compound, system, functional, remark, "lg θeq for molecular adsorption at 250 °C, with no reactions considered"
a-SiO2 (4.1 OH/nm²), "isopropoxodimethylaluminium adsorbed, 1.45 nm² slab cell, gas phase at 10 Pa", transition-state theory on r²SCAN+rVV10, not checked against measurements; one patch of a glass that a learned potential made; the reference surface relaxed to a lower form; the slab has a lower form, -0.1